First-principles data

Task: estimate the r²SCAN+rVV10 result for LaCaAs [I4/mmm].
Answer: volume 27.7 Å³ per atom

Q: What does PET-MAD (on structures that it relaxed, not DFT) give for the (101) surface of potarite (HgPd) [P4/mmm]?
A: The barrier to splitting gaseous H2 by a learned potential, which relaxed the structures is 0.24 eV.

Q: What does HSE give for K2CuAlP2 [P42/m]?
A: The calculated least direct gap is 2.67 eV, the density is 2.51 g/cm³ and the energy above competing phases is 21 meV/atom.

Task: estimate the PET-MAD, by classical dynamics at 300 K result for strontium metatantalate (SrTa2O6) [P4/mmm] (temperature: 1600).
Answer: linear thermal expansion at 300 K in dynamics under a universal potential 5.4 10⁻⁶/K